Simulation summary

amorphous phase of In-Ga-Zn-O with 1:1:4 cation stoichiometry, In atom (bonded to 6 O; to 5 O without the defect; 2.79 Å from the defect) at interstitial H (charge -1; as a hydroxyl; nearest metals Zn at 2.3 Å, In at 2.6 Å, Ga at 2.7 Å, In at 2.8 Å and Ga at 2.8 Å) by r2SCAN meta-GGA (remark: not checked against measurements; a learned potential made the glass; it may ionize in a larger cell; metals trap two of the electrons, and in HSE06 such forms are almost never as stable as charge +1; without the cell's charged background, about 0.2 eV higher per unit of positive charge; with the core hole its sign may differ) -> initial-state In 1s binding-energy shift (relative to its element's mean in the defect-free film) 0.56 eV, initial-state In 1s binding-energy shift (relative to the same atom without the defect) 0.15 eV
tetragonal BaNi2As2 [I4/mmm], r2SCAN structure by HSE06 hybrid DFT -> mean Fermi velocity 6.27 ×10⁵ m/s
the gas-phase reaction MoOF4 + cyclo[NHSiH2NHSiH2] → MoO(NHSiH2NHSiH2F)F3, second reactant: a molecular model of a silazane ring of two Si; surface modeled: silicon nitride by CCSD(T)//ωB97X-D3(BJ) (remark: not checked against measurements; the new group bends back onto the metal, which a surface may not allow; a structure keeps a stray imaginary mode) -> reaction enthalpy at 298 K -183.3 kJ/mol
amorphous HfO2 with 6.7 OH per nm², dichlorobis(cyclopentadienyl)hafnium adsorbed on a full inhibitor layer of butanethiol (bound by BuSH + OH* → C4H9S* + H2O; 3.3 per nm²), 1.19 nm² cell by transition-state theory on optB88-vdW//r2SCAN+rVV10 (remark: not checked against measurements; one patch of a glass that a learned potential made; with estimated vibrations) -> Arrhenius activation energy of molecular desorption (250 °C) 0.91 eV, log10 of the rate constant of molecular desorption in s⁻¹ (150 °C) 6.7, log10 of the rate constant of molecular desorption in s⁻¹ (250 °C) 8.8, log10 of the rate constant of molecular desorption in s⁻¹ (350 °C) 10.2